Simulation summary

a-W₇₇Cu₂₃ (at.%) was studied in r²SCAN (remark: a learned potential made the glass), where its density ρ equals 16.88 g/cm^3, its ⟨CN⟩ equals 12.6, its bond length (mean) equals 2.808 Å and its formation energy per atom (E_form) equals 0.453 eV atom⁻¹.

Within r2SCAN with HSE06's shift, non-crystalline Si₃₆As₂₈Se₃₆ (at.%) (remark: a learned potential made the glass) is found to have a refractive index (1550 nm) of 2.752.